How well do first-principles methods describe ThB6 (Pm-3m)?

Band gap. Calculations give 0.00 eV with r2SCAN+D4, 0.00 eV with optB86b-vdW, 0.00 eV with WC, 0.00 eV with DFT (PBE), 0.00 eV with r2SCAN+SOC, 0.00 eV with DFT (PBEsol) and 0.00 eV with DFT (r2SCAN). Experiment gives 0 eV (CaB6 type, a metal, no gap).

Formation energy. Calculations give -0.528 eV/atom with DFT (r2SCAN) and -0.486 eV/atom with DFT (PBE). Experiment gives -66 kcal/mol, or -0.409 eV/atom (formation enthalpy, cubic, D2_1 type, 298 K).

Debye temperature. Calculations give 650 K with DFT (r2SCAN). In the lab it is 398 K (CaB6 type, diffraction, average mass model, room temperature to 1000 C), 245 K (CaB6 type, diffraction, heavy mass model, Th atoms only, room temperature to 1000 C) and 530 K (diffraction, x-ray).

Lattice constant a. Calculations give 4.108 Å with DFT (r2SCAN). Measurements give 4.12 Å (cP7), 4.11 Å (cubic) and 4.112 Å (cubic).

Cohesive energy. Calculations give 6.68 eV/atom with DFT (r2SCAN) and 6.74 eV/atom with DFT (PBE). Measurements give 6.26 eV per atom (cubic, atomization energy from thermochemical data at 298 K).